Si(001) 2x1 (rest of the surface covered with H), reaction Si3H8(g) → Si3H7* + H* (dissociative adsorption) at the two atoms of one dimer (bare Si and bare Si), 2.36 nm² supercell by r²SCAN+rVV10 => Si-Si distance at the transition state (a bond that the reaction forms) 2.88 Å, saddle-point distance R(H···Si) of the bond formed in the reaction 1.61 Å, TS bond length of the scissile Si-H bond 1.72 Å